Calculated properties

GaN (gallium nitride), Na on the Ga site (NaGa), charge +1, spin 3/2, about C3v symmetry, nucleus: Ga with 4 N at 1.92 to 1.96 Å, 1.96 Å from the atom with the most spin, mean of 3 alike; DD-PBE0 on HSE06 geometries (remark: the isotropic part lacks core polarization); isotropic ⁶⁹Ga hyperfine coupling a -29.8 MHz; axial ⁶⁹Ga hyperfine coupling b (A∥ = a + 2b) 0.91 MHz